{"formula": "F at the coincidence interface of Ir(111) with TiN(001)", "case": "most stable site, one solute atom per 1.02 nm², matched at 16:11 surface cells, rotated by 4.3°, TiN strained by 3.6% and 0.3%", "xc": "DFT-r2SCAN", "remark": "an idealized interface, with no sites tried inside the TiN", "shortest F-Ti distance from the solute [angstrom]": 1.91, "shortest F-Ir distance from the solute [angstrom]": 2.33, "atoms-in-molecules (AIM) charge of the F solute atom [e]": -0.73, "Voronoi cell volume of the F solute [Å^3]": 15.0}
{"formula": "interstitial F at the (113) twin boundary in C54 TiSi2", "case": "most stable site, one solute atom per 0.72 nm², with a the shortest axis and c the longest", "xc": "DFT-r2SCAN", "shortest F-Ti distance from the solute [angstrom]": 1.97, "atoms-in-molecules (AIM) charge of the F solute atom [e]": -0.83, "Voronoi cell volume of the F solute [Å^3]": 13.0}
{"formula": "F-segregated Mo(110)/TiN(001) coincidence interface", "case": "most stable site, one solute atom per 0.84 nm², matched at 12:10 surface cells, rotated by 26.2°, TiN strained by -1.9% and -4.1%", "xc": "DFT-r2SCAN", "remark": "an idealized interface, with no sites tried inside the TiN", "shortest F-Ti distance from the solute [angstrom]": 2.04, "shortest F-Mo distance from the solute [angstrom]": 2.24, "shortest F-N distance from the solute [angstrom]": 2.65, "atoms-in-molecules (AIM) charge of the F solute atom [e]": -0.83, "Voronoi cell volume of the F solute [Å^3]": 12.8}
{"formula": "interstitial F at the coincidence interface of B20 CoSi(001) with Ti-terminated TiN(111)", "case": "most stable site, one solute atom per 1.15 nm², matched at 6:15 surface cells, rotated by 0°, TiN strained by 1.5% and -2.4%", "xc": "DFT-r2SCAN", "remark": "an idealized interface, with no sites tried inside the TiN; may not be fully relaxed; the host has moments that may be an artifact; the interface was relaxed in a higher electronic state", "shortest F-Ti distance from the solute [angstrom]": 1.94, "shortest F-Si distance from the solute [angstrom]": 2.29, "shortest F-N distance from the solute [angstrom]": 2.45, "atoms-in-molecules (AIM) charge of the F solute atom [e]": -0.84, "local magnetic moment of the F solute from Hirshfeld analysis [μB]": 0.00, "Voronoi cell volume of the F solute [Å^3]": 10.4}